First-principles data

At the PBEsol level, titanium manganese oxide (Ti₃Mn₃O) (P31m) (m/n superlattice, m = 1, n = 1) shows a volume of 13.0 Å3/atom.

According to PET-OMat-S (machine-learned potential), W2Rh4CuNi (P4/nmm) (2 + 2 superlattice) has a volume of 13.8 Å3/atom.